{"compound": "Hf3Sn2S8", "space_group": "C2/m", "method": "DFT-r2SCAN", "effective mass of holes at 11° to the ab-plane normal [m0]": 0.28, "hole effective mass m_h* at 11° from [100] [m0]": 0.63, "hole effective mass along the b axis [m0]": 2.9}
{"compound": "NbInSr2O6", "space_group": "C2/m, monoclinic", "method": "DFT-r2SCAN", "m* of holes at 3° from the c-axis [m0]": 1.9, "hole effective mass along the b axis [m0]": 2.1, "hole effective mass at 3° from the normal to the bc plane [m0]": 5.3}
{"compound": "PtZn3Eu4Ba4O15", "space_group": "P63mc, hexagonal", "method": "DFT-r2SCAN", "hole effective mass in the ab plane [m0]": 20, "hole mass parallel to the c-axis [m0]": 18}
{"compound": "SrSeO4", "space_group": "I41/amd", "method": "DFT-r2SCAN", "hole effective mass in the ab plane [m0]": 4.0, "hole mass parallel to the c-axis [m0]": 6.9}
{"compound": "Rb5SiAs3", "space_group": "Pnma, orthorhombic", "method": "r2SCAN+rVV10", "hole effective mass along the b axis [m0]": 1.9, "hole mass parallel to the c-axis [m0]": 2.0, "hole mass along the a-axis [m0]": 6.8}
{"compound": "NpInLi2O6", "space_group": "R3, rhombohedral", "method": "DFT-r2SCAN", "hole effective mass in the ab plane [m0]": 2.0, "hole mass parallel to the c-axis [m0]": 1.5}
{"compound": "BiCa4AsBr2", "space_group": "P2/m, monoclinic", "method": "r2SCAN+rVV10", "hole effective mass along the b axis [m0]": 0.24, "hole effective mass at 11° from the normal to the bc plane [m0]": 3.4, "m* of holes at 11° from the c-axis [m0]": 5.3}
{"compound": "Fe2MgPbO6", "space_group": "R3, rhombohedral", "method": "r2SCAN+U", "hole effective mass in the ab plane [m0]": 2.1, "hole mass parallel to the c-axis [m0]": 3.1}
{"compound": "ZrCaCl6", "space_group": "P-31c, trigonal", "method": "r2SCAN+rVV10", "hole effective mass in the ab plane [m0]": 9.4, "hole mass parallel to the c-axis [m0]": 4.9}
{"compound": "TaTiFeO6", "space_group": "P42nm, tetragonal", "method": "r2SCAN+U", "hole effective mass in the ab plane [m0]": 1.8, "hole mass parallel to the c-axis [m0]": 2.6}
{"compound": "SnTiInCl6", "space_group": "C2, monoclinic", "method": "r2SCAN+U+rVV10", "hole effective mass at 13° from [101] [m0]": 1.8, "hole effective mass at 2° from [10−1] [m0]": 3.2, "hole effective mass along the b axis [m0]": 3.2}
{"compound": "CuLi2F6", "space_group": "Pnnm, orthorhombic", "method": "DFT-r2SCAN", "hole mass parallel to the c-axis [m0]": 11}